DFT results

formula  system  method  remark  infrared band strength per cell for out-of-plane polarisation [km/mol]
H/Si(001)-(2×1) (fully covered apart from the reacting sites)  band of the Ge-Si stretch of SiH3 bonded to Ge (2 modes per cell) at the reacting site after the step Si2H6(g) → SiH3* + SiH3* (at neighbouring atoms of two dimers in one row (bare Ge and bare Ge)), 2.4 nm² cell  DFT-PBEsol  not checked against measurements; the product may have lower forms  0.0